Simulation summary

Crystal, System, Functional, Remark, "Hf 4f7/2 core ionization energy (relative to the vacuum level of the surface with no adsorbate, calibrated using one experimental peak) [eV]"
(1̄11)-oriented monoclinic HfO₂ after surface hydroxylation (2.3 × 10¹⁴ terminal and 2.3 × 10¹⁴ bridging OH groups/cm²), "surface Hf atom (bonded to 7 O; 1.8 Å below the adsorbate-free surface's top heavy atom) beside intact adsorbed TaF5, surface coverage 0.76 nm⁻²", PBEsol ΔSCF on r2SCAN+rVV10 geometries, "its lab check passed, but had no case like this; partly dissociated, with a bond stretched by over 18%; its calibration, in a metal, may not carry over; a bond of the surface opens; less sure for a transition metal in a compound", 20.96